{"compound": "antiferrodistortive STO", "system": "Cr atom occupying a Ti lattice site, charge 0, spin 1, about C1 symmetry, nucleus: Cr with 6 O at 1.80 to 2.01 Å, part of the defect and with the most spin", "method": "DD-PBE0 on HSE06 geometries", "remark": "not checked against measurements; some of the distortion may be the host's own", "nuclear quadrupole coupling e²qQ/h of ⁵³Cr [MHz]": 26.3}
{"compound": "ordered Hf₀.₅Zr₀.₅O₂", "space_group": "Pc", "system": "Cr atom occupying a Hf lattice site, polar orthorhombic phase, Hf and Zr in alternate (001) planes, charge -1, spin 3/2, about C1 symmetry, nucleus: Cr with 6 O at 1.94 to 2.21 Å, part of the defect and with the most spin", "method": "r2SCAN on HSE06 geometries", "remark": "not checked against measurements", "nuclear quadrupole coupling e²qQ/h of ⁵³Cr [MHz]": -7.06}